Calculated properties

We ran DFT (r2SCAN) on AlNb2Ti3 (space group Cmmm, No. 65) and found that its E_f is -0.1 eV/atom. We ran DFT (r2SCAN) on Sc2Pt2SnTe (space group I-42d) and found that its E_f is -1.2 eV/atom. We ran DFT-PBEsol on B8CrRu3 (space group P-6m2, No. 187) and found that its E_f is -0.3 eV/atom. We ran hybrid DFT (HSE06) on B6CLi (space group Amm2, No. 38) and found that its cell volume per atom is 8 Å3/atom.